Calculated properties

TM predicts that Pb_Si (next to 4 Hf and 4 Si) in ZrSi2-type HfSi2 (5% Pb) has a D(E) averaged from about 0.4 eV below to about 0.4 eV above E_F of 0.282 states/eV per atom.
HSEsol predicts that Al1 In1 Te3 in #160 has a D(E) averaged from about 0.4 eV below to about 0.4 eV above E_F of 0.217 states/eV per atom.
optB86b-vdW predicts that Nb3 Ru2 Ta1 in #38 (remark: doubtful: the average over energy may be far from the value at the Fermi level itself, and can even change the other way) has a D(E) averaged from about 0.4 eV below to about 0.4 eV above E_F of 0.884 states/eV per atom.
r2SCAN+D3(BJ)-ATM predicts that Sb_Ge (8-fold site) in Ge2 Hf1 in #15 (1 in 20) has a D(E) averaged from about 0.4 eV below to about 0.4 eV above E_F of 0.309 states/eV per atom.